First-principles data

formula; space group; system; theory; result
rhombohedral Mg4AuSn; R-3m; -; HSE06; density of states within about 0.4 eV of the Fermi level 0.324 states/eV per atom
tetragonal FeCo2Pt; P4/mmm; point defect Zn_Fe, 25% Zn doping; MS-B86bl; "density of states within about 0.4 eV of the Fermi level 0.730 states/eV per atom; spin polarisation near the Fermi level -55.30 %; net spin moment of the cell 24.71 μB; largest spin moment on one atom 3.025 μB"